Calculated properties

crystal  case  theory  remark  excess energy per unit surface area vs. the bulk and free H2 molecules [J/m2]
2H-CSi  (11-20) face, 6.2 Å film, hydrogen-capped  BLYP+D3  doubtful: it includes the strain energy of another functional's geometry  -0.026
4H-Ge  (0001) face, 6.6 Å film, hydrogen-capped  DFT-PBE  -  0.276